Ir4AgCu [Amm2]; DFT (r2SCAN); longest Ag–neighbour distance in the first coordination sphere: 2.794 Å
Ag3LaGa2O6 [C2/m], ε_[100] = +2%, uniaxial; hybrid DFT (HSE06); longest Ag–neighbour distance in the first coordination sphere: 2.084 Å; average lateral strain: -0.468 %